{"formula": "strontium cyanate", "sg": "P21/c, No. 14", "xc": "a learned potential, which relaxed it where DFT didn't", "volume, as a learned potential alone relaxes it [Å³ per atom]": 11.66, "formation energy, as a learned potential alone relaxes it [eV per atom]": -1.277, "energy above rivals, as a learned potential alone relaxes it [meV per atom]": 126}
{"formula": "Cu7Pd2O8", "sg": "P2/m, No. 10", "xc": "a learned potential, which relaxed it where DFT didn't", "volume, as a learned potential alone relaxes it [Å³ per atom]": 12.38, "formation energy, as a learned potential alone relaxes it [eV per atom]": -0.576, "energy above rivals, as a learned potential alone relaxes it [meV per atom]": 134}
{"formula": "Fe4Ti3O12", "sg": "P1, No. 1", "xc": "a learned potential, which relaxed it where DFT didn't", "volume, as a learned potential alone relaxes it [Å³ per atom]": 10.47, "formation energy, as a learned potential alone relaxes it [eV per atom]": -2.398, "energy above rivals, as a learned potential alone relaxes it [meV per atom]": 72}
{"formula": "K3TaSe4", "sg": "Pnma, No. 62", "xc": "the learned potential PET-MAD, at its own relaxed structure and not DFT's", "volume, as a learned potential alone relaxes it [Å³ per atom]": 32.81, "formation energy, as a learned potential alone relaxes it [eV per atom]": -1.361, "energy above rivals, as a learned potential alone relaxes it [meV per atom]": -174}
{"formula": "TiWP", "sg": "P-62m, No. 189", "xc": "the learned potential PET-MAD, at its own relaxed structure and not DFT's", "volume, as a learned potential alone relaxes it [Å³ per atom]": 14.36, "formation energy, as a learned potential alone relaxes it [eV per atom]": -0.843, "energy above rivals, as a learned potential alone relaxes it [meV per atom]": 36}
{"formula": "Hf3V2Ir3", "sg": "P63/mcm", "xc": "a learned potential, which relaxed it where DFT didn't", "volume, as a learned potential alone relaxes it [Å³ per atom]": 16.71, "formation energy, as a learned potential alone relaxes it [eV per atom]": -0.730, "energy above rivals, as a learned potential alone relaxes it [meV per atom]": 75}
{"formula": "K3WO3F3", "sg": "Pmmn, No. 59", "xc": "a learned potential, which relaxed it where DFT didn't", "volume, as a learned potential alone relaxes it [Å³ per atom]": 17.67, "formation energy, as a learned potential alone relaxes it [eV per atom]": -2.634, "energy above rivals, as a learned potential alone relaxes it [meV per atom]": 83}
{"formula": "SrCo2AsN", "sg": "Cmcm, No. 63", "xc": "a learned potential, which relaxed it where DFT didn't", "volume, as a learned potential alone relaxes it [Å³ per atom]": 14.42, "formation energy, as a learned potential alone relaxes it [eV per atom]": -0.533, "energy above rivals, as a learned potential alone relaxes it [meV per atom]": -6}
{"formula": "Cs2Pd3TlSe2", "sg": "P-3m1, No. 164", "xc": "the learned potential PET-MAD, at its own relaxed structure and not DFT's", "volume, as a learned potential alone relaxes it [Å³ per atom]": 32.18, "formation energy, as a learned potential alone relaxes it [eV per atom]": -0.668, "energy above rivals, as a learned potential alone relaxes it [meV per atom]": 98}
{"formula": "ordered Hf1.25Ti0.75Sb0.5As0.5", "sg": "P-4m2, No. 115", "xc": "a learned potential, which relaxed it where DFT didn't", "volume, as a learned potential alone relaxes it [Å³ per atom]": 18.95, "formation energy, as a learned potential alone relaxes it [eV per atom]": -0.755, "energy above rivals, as a learned potential alone relaxes it [meV per atom]": 47}
{"formula": "LiLaVO4", "sg": "I212121, No. 24", "xc": "a learned potential, which relaxed it where DFT didn't", "volume, as a learned potential alone relaxes it [Å³ per atom]": 12.76, "formation energy, as a learned potential alone relaxes it [eV per atom]": -2.908, "energy above rivals, as a learned potential alone relaxes it [meV per atom]": 146}
{"formula": "Li2VPO4F2", "sg": "Pc, No. 7", "xc": "a learned potential, which relaxed it where DFT didn't", "volume, as a learned potential alone relaxes it [Å³ per atom]": 10.33, "formation energy, as a learned potential alone relaxes it [eV per atom]": -2.824, "energy above rivals, as a learned potential alone relaxes it [meV per atom]": 38}